- N at an O site in the (110) twin boundary of the monoclinic HfO$_{2}$ polymorph, substituting on the most open O site, charge -1, one solute atom per 1.15 nm²: r2SCAN meta-GGA (remark: not checked against measurements; no finite-size charge correction) E$_{seg}$ vs. substitutional solute in bulk HfO$_{2}$ (E$_{seg}$ < 0: segregation favored) 0.01 eV